DFT results

formula & symmetry & case & experiment & functional & calculated band gap [eV] \\
\hline
Sr3As2 & P-3m1 & on the lattice of Ca3As2 & - & HSE & 1.13 \\
CaMg5P4 & P-3m1 & +0.8% (0001) biaxial strain & - & DD-r²SCANH & 2.25 \\
copper(I) oxide & Pn-3m & +3% (110) biaxial strain, out-of-plane dimension fixed & unstrained Cu2O (cuprite, Pn-3m): band gap 2.17 eV & vdW-DF3-opt1 & 0.44 \\
Sc2TiTe4 & Cmmm & - & - & HSE & 0.00 \\
GaAlSSe2 & Cc & - & - & AK13 & 3.31 \\
RbLiZrF6 & P312 & on the lattice of CsLiZrF6 & - & HSE & 9.18 \\
Mg4Bi2O & I4/mmm & - & - & r²SCANh & 0.61 \\
Ta3Mo2WB6 & C2 & - & - & HISS & 0.00 \\
ordered ScSi0.5Ge0.5Se3 & R3 & -4.5% (0001) biaxial strain, out-of-plane dimension fixed & - & rVV10 & 0.64 \\
InAl2Sb3 & Pmn21 & - & - & HSE & 1.33 \\
silver nitrate & R-3c & - & - & HSE & 3.56 \\
In3AsSb2 & Imm2 & - & - & HSE & 0.18 \\